We ran r2SCAN meta-GGA on a (221)-oriented L12 GaFe₃ surface and found that its WF is 4.35 eV. We ran r2SCAN meta-GGA on a (101)-oriented Ni₄NbAs₂ surface in P4₂/mnm, tetragonal (spin-restricted) and found that its WF is 4.43 eV. When the (213) surface of NiRh3 in I4/mmm is calculated with r2SCAN meta-GGA, the WF is 4.75 eV. When a (101̄1)-oriented NiAs-type ScTe surface in P6₃/mmc, hexagonal is calculated with r2SCAN meta-GGA, the WF is 2.59 eV. We ran r2SCAN meta-GGA on a (001)-oriented RhSm₂Ge₂ surface in C2/m, monoclinic and found that its WF is 3.27 eV. We ran DFT (PBEsol) on a (100)-oriented CrTa₂B₂ surface in P4/mbm, tetragonal (spin-restricted) and found that its WF is 4.18 eV. We ran r2SCAN meta-GGA on the (112) surface of MnFePd6 in P4/mmm and found that its WF is 4.79 eV. We ran r2SCAN meta-GGA on a (310)-oriented Al₅Mn₄ surface in C2/m, monoclinic and found that its WF is 4.48 eV. When a (010)-oriented Ga₄Mn₃ surface in C2/m, monoclinic is calculated with r2SCAN meta-GGA, the WF is 4.40 eV. When a (011̄8)-oriented Y₄GeS₃ surface in R3̄m, rhombohedral is calculated with DFT (PBEsol), the WF is 3.06 eV. When a (101)-oriented SnNiNd surface in Pnma, orthorhombic (spin-restricted) is calculated with r2SCAN meta-GGA, the WF is 2.86 eV. When a (112)-oriented Pd₂SrSb₂ surface in P4/nmm, tetragonal is calculated with r2SCAN meta-GGA, the WF is 4.00 eV. We ran r2SCAN+rVV10 on a (100)-oriented SnNiTm surface in Pnma, orthorhombic (spin-restricted) and found that its WF is 2.85 eV. When a (100)-oriented half-Heusler NiMgSb surface in F4̄3m, cubic (spin-restricted) is calculated with r2SCAN meta-GGA, the WF is 4.05 eV. We ran r2SCAN meta-GGA on a (111)-oriented In₅Ni surface in Pmma, orthorhombic (spin-restricted) and found that its WF is 3.98 eV. We ran DFT (PBEsol) on a (101̄0)-oriented Hf₅Ge₃ surface in P6₃/mcm, hexagonal and found that its WF is 4.44 eV. We ran r2SCAN meta-GGA on a (170)-oriented Nb₂B₃ surface in Cmcm, orthorhombic and found that its WF is 4.43 eV. We ran r2SCAN meta-GGA on a (102)-oriented chalcopyrite-type CuPN₂ surface and found that its WF is 5.50 eV. When a (331)-oriented C15 Al₂Ca surface is calculated with r2SCAN meta-GGA, the WF is 3.21 eV. When the (121) surface of Lu3Mn4Ge4 in Immm is calculated with r2SCAN meta-GGA, the WF is 3.99 eV. When a (111)-oriented Sn₃Ti₂ surface in Cmce, orthorhombic is calculated with r2SCAN meta-GGA, the WF is 4.48 eV. We ran r2SCAN meta-GGA on a (211)-oriented L12 Rh₃Ta surface and found that its WF is 4.49 eV. We ran DFT (PBEsol) on the (101) surface of Nb4CoSi in P4/mcc (no spin) and found that its WF is 4.16 eV. When the (201) surface of ScNiSn in Pnma (no spin) is calculated with r2SCAN meta-GGA, the WF is 3.89 eV. When the (02-21) surface of Hf2NiAl3 in R-3m is calculated with r2SCAN meta-GGA, the WF is 4.06 eV. When a (011)-oriented SnNi₂Lu₆ surface in Immm, orthorhombic (spin-restricted) is calculated with DFT (PBEsol), the WF is 3.44 eV. We ran r2SCAN meta-GGA on the (123) surface of Mg5Rh6Sb in Immm and found that its WF is 4.31 eV. We ran r2SCAN meta-GGA on a (110)-oriented Au₃Fe surface in P4/mmm, tetragonal and found that its WF is 4.69 eV. When a (101̄2)-oriented MnBa₃N₃ surface in P6₃/m, hexagonal is calculated with r2SCAN meta-GGA, the WF is 2.05 eV. We ran r2SCAN meta-GGA on a (001)-oriented TiPrN₂ surface in Pmmn, orthorhombic and found that its WF is 1.90 eV. When the (112) surface of CaMgPd in Pnma is calculated with r2SCAN meta-GGA, the WF is 3.36 eV. We ran r2SCAN meta-GGA on a (001)-oriented MgBaSi surface in P4/nmm, tetragonal and found that its WF is 1.58 eV.